CF adsorbed on the Ru(0001) surface precovered with 3.9 × 10^14 CN/cm², slab area 1.02 × 10⁻¹⁴ cm² per cell by RPBE//rev-vdW-DF2 (remark: the same calculation in rev-vdW-DF2 missed its lab check on clean surfaces) => reaction energy to form it from the gases CH$_{4}$, HF and H$_{2}$ 1.86 eV, coverage-induced change in adsorption energy from the clean surface (positive if weaker) 0.28 eV
CH$_{2}$CH$_{2}$OH* on hfac-precovered Rh(111) (1.3 hfac/nm²), 1.57 nm² cell, hfac: hexafluoroacetylacetonate by optB88-vdW//rev-vdW-DF2 (remark: the same calculation in rev-vdW-DF2 missed its lab check on clean surfaces) => reaction energy to form it from the gases CH$_{4}$, H$_{2}$O and H$_{2}$ 0.92 eV
hydrogen interstitial close to the amorphous Al$_{2}$O$_{3}$/amorphous SiO$_{2}$ interface, on the a-Al$_{2}$O$_{3}$ side, 1.5 Å from interface 1, bonds: 1 O at charge +1, 2 Al at charge -1, Fermi level at the valence band maximum of a-Al$_{2}$O$_{3}$, chemical potential from H$_{2}$ molecules by HISS (remark: one site in one model; the H stays a proton, with its electrons on the stack's own atoms; not checked against measurements) => formation energy (q = 0) 2.39 eV
N(CH$_{3}$)$_{2}$-precovered (3.9 nm⁻²), Si-terminated TaSi$_{2}$(10$\bar{1}$2) with adsorbed SiH$_{2}$I, slab area 1.53 × 10⁻¹⁴ cm² per cell by r2SCAN+rVV10//rev-vdW-DF2 (remark: the same calculation in rev-vdW-DF2 missed its lab check on clean surfaces; the surface itself rearranges; the layer rearranges into a higher form than its reference, and a lower one may exist; an adsorbed state may be short-lived) => reaction energy to form it from the gases SiH$_{4}$, HI and H$_{2}$ -1.29 eV, coverage-induced change in adsorption energy from the clean surface (positive if weaker) 0.58 eV
CH$_{3}$-precovered (5.2 nm⁻²), Si-terminated NiSi$_{2}$(111) with adsorbed CH$_{2}$, slab area 1.15 × 10⁻¹⁴ cm² per cell by rev-vdW-DF2 (remark: this method missed its lab check on clean surfaces) => E$_{f}$ (vs. CH$_{4}$(g), H$_{2}$(g)) 1.12 eV, coverage-induced change in adsorption energy from the clean surface (positive if weaker) 0.06 eV
V_Ga near the interface of pseudomorphic Al$_{0.25}$Ga$_{0.75}$N on GaN(0001), d = 6.2 Å into GaN from interface 1, the (0001) (Ga-polar) face of GaN against Al$_{0.25}$Ga$_{0.75}$N, 4-fold N coordination, Fermi level at the GaN valence-band maximum, vs. α-Ga by r2SCAN (remark: one site in one model; a broken-symmetry spin state; not checked against measurements) => formation energy (q = +1) 7.39 eV
SiH$_{3}$SiHSiH$_{3}$* on Ni/Si-terminated NiSi(111) with 1.9 EtCp/nm², slab area 1.54 × 10⁻¹⁴ cm² per cell by r2SCAN+rVV10//rev-vdW-DF2 (remark: the same calculation in rev-vdW-DF2 missed its lab check on clean surfaces) => E$_{f}$ (vs. SiH$_{4}$(g), H$_{2}$(g)) -1.20 eV
CCHC on the (100) surface of iridium by RPBE//rev-vdW-DF2 (remark: the same calculation in rev-vdW-DF2 missed its lab check) => E$_{f}$ (vs. CH$_{4}$(g), H$_{2}$(g)) 4.81 eV
interstitial H near the interface of amorphous Al2O3 on ZnO(11-20), 2.3 Å into the ZnO from interface 1, bonded to 1 O at charge +1, bonded to 2 Zn at charge -1, Fermi level at the VBM of ZnO, against H2 molecules by HISS (remark: one site in one model; not checked against measurements) => formation energy (q = +1) -3.23 eV, formation energy (q = 0) 2.73 eV, formation energy (q = -1) 4.75 eV
missing Si atom close to the Al$_{2}$O$_{3}$/Si(001) heterointerface, 8.6 Å into the Si from interface 2, the lower (001) face of Si against Al2O3, at a site bonded to 4 Si, Fermi level at the VBM of Si, against Si by HSE06 (remark: one site in one model; a nearby site is lower; a lower state of another sort isn't counted; not checked against measurements) => formation energy (q = +2) 4.31 eV
AlHCp adsorbed on Al/Cu-terminated θ-CuAl2(101) by RPBE//rev-vdW-DF2 (remark: the same calculation in rev-vdW-DF2 missed its lab check; some starts fell apart, so it may be short-lived) => formation energy E$_{f}$ with respect to solid aluminum and gaseous CH$_{4}$ and H$_{2}$ 6.19 eV
O_i in the interfacial region of Al$_{2}$O$_{3}$ on Ge(001), 1.5 Å into the Ge from interface 2, the lower (001) face of Ge against Al2O3, bonded to 2 Ge at charge 0, bonded to 1 Al + 2 Ge at charge -2, Fermi level at the VBM of Ge, against O2 molecules by r2SCAN (remark: one site in one model; not checked against measurements) => formation energy (q = -2) -1.19 eV